Computed values

- trigonal YCaNaF₆ in P3, point defect V(F)× (next to 2 Ca, 8 F, 1 Na and 1 Y), 27-atom cell: AM05 net spin moment of the cell 1 μB, largest spin moment on one atom 0.341 μB
- monoclinic In₅P₃AsSb in Cm, point defect V(In)× (next to 2 As, 1 P and 1 Sb), 30-atom cell: PBEsol (remark: doubtful) net spin moment of the cell 0.000 μB, largest spin moment on one atom 0.000 μB
- Ba2MnS3 in Pnma, neutral Ba vacancy (10-fold site), 48-atom cell: r2SCAN+rVV10 (remark: not the ground state) net spin moment of the cell 38 μB, largest spin moment on one atom 4.274 μB
- triclinic H₂VSeO₅ in P1̄, point defect Sb(Se), 1 in 4: rVV10 net spin moment of the cell 3 μB, largest spin moment on one atom 0.724 μB